At the GGA-PBEsol level, CrTi2HfC4 (Cm, monoclinic) shows an average nearest-neighbor distance around C (CN = 6) of 2.159 Å.